Computed values

Crystal	Case	Functional	Remark	Result
interstitial O near the interface of amorphous HfO2 on amorphous InGa3Zn2O8	3.4 Å into the amorphous HfO2 from interface 2, bonded to 2 Hf + 1 O at charge +2, bonded to 3 Hf at charge -2, Fermi level at the VBM of amorphous InGa3Zn2O8, against O2 molecules	r²SCAN	one site in one model; includes a wider rearrangement of the stack; not converged with the cell's size; not checked against measurements	formation energy for a defect charge of +1 0.37 eV
AlH(CH3) on Al/Co-terminated CoAl(110) with 3.3 preadsorbed PF3 per nm²	0.91 nm² cell	r²SCAN+rVV10//rev-vdW-DF2	the same calculation in rev-vdW-DF2 missed its lab check on clean surfaces; a bond is so stretched that an adsorbate may be little more than its pieces; the slab's lower magnetic state isn't used	reaction energy for formation from Al(s) and CH4(g) -1.86 eV; E_ads − E_ads(clean surface), positive if weaker -0.09 eV
HCO adsorbed on the Rh(100) surface	-	RPBE//rev-vdW-DF2	the same calculation in rev-vdW-DF2 missed its lab check	formation energy w.r.t. CH4(g) + H2O(g) + H2(g) 1.55 eV
Cu(dmap) adsorbed on Al/Cu-terminated θ-CuAl2(101)	dmap: 1-dimethylamino-2-propoxide	optB88-vdW//rev-vdW-DF2	the same calculation in rev-vdW-DF2 missed its lab check	ΔE_f (vs. Cu(s), CH4(g), H2O(g), NH3(g), H2(g)) 2.39 eV
Ta(CH3OH)(CH3O)4(NH)_ad on N-term. ε-TaN(10-11)	-	RPBE//rev-vdW-DF2	the same calculation in rev-vdW-DF2 missed its lab check; some starts fell apart, so it may be short-lived	ΔE_f (vs. Ta(s), CH4(g), H2O(g), NH3(g), H2(g)) 2.04 eV
SiH3 on Ni-terminated δ-Ni2Si(100) (b < a < c setting) with 5.7 Cl nm⁻² preadsorbed	1.05 nm² cell	rev-vdW-DF2	this method missed its lab check on clean surfaces	formation energy ΔE_f with respect to gaseous SiH4 and H2 -1.31 eV; E_ads − E_ads(clean surface), positive if weaker 0.56 eV
oxygen vacancy (V_O) close to the interface of ZnO(11-20) with amorphous Al2O3	3.5 Å into the amorphous Al2O3 from interface 2, at a site bonded to 3 Al, Fermi level at the VBM of ZnO, against O2 molecules	HSE06	one site in one model; not converged with the cell's size; not checked against measurements	formation energy for a defect charge of +1 3.20 eV
CH3CH2CH adsorbed on Mo/Si-terminated tetragonal MoSi2(110)	-	optB88-vdW//rev-vdW-DF2	the same calculation in rev-vdW-DF2 missed its lab check	formation energy ΔE_f with respect to gaseous CH4 and H2 1.61 eV
Ni(CH3CH(CH3)NCHCHNC(CH3)CH3)(iPr-dad) adsorbed on Ni/Si-terminated NiSi(010) (axes b < a < c)	iPr-dad: 1,4-diisopropyl-1,4-diazabutadiene	r²SCAN+rVV10//rev-vdW-DF2	the same calculation in rev-vdW-DF2 missed its lab check; some starts fell apart, so it may be short-lived	formation energy w.r.t. Ni(s) + CH4(g) + NH3(g) + H2(g) 13.53 eV
atomic H coadsorbed with a pre-existing Cl adlayer (5.2 atoms nm⁻²) on Si-terminated TaSi2(10-12)	1.53 nm² cell	rev-vdW-DF2	this method missed its lab check on clean surfaces	formation energy referenced to gas-phase H2 -0.24 eV; E_ads − E_ads(clean surface), positive if weaker 0.12 eV
O* on F-precovered, Si-terminated tetragonal WSi2(112) (9.6 F/nm²)	1.24 nm² cell	RPBE//rev-vdW-DF2	the same calculation in rev-vdW-DF2 missed its lab check on clean surfaces; the surface itself rearranges; may include a further rebuilding of the surface	formation energy ΔE_f with respect to gaseous H2O and H2 -0.85 eV; E_ads − E_ads(clean surface), positive if weaker -0.30 eV
CH2CHC on the Al/Cu-terminated η2-CuAl(001) surface, with a the longest and b the shortest cell axis	-	r²SCAN+rVV10//rev-vdW-DF2	the same calculation in rev-vdW-DF2 missed its lab check	formation energy ΔE_f with respect to gaseous CH4 and H2 4.20 eV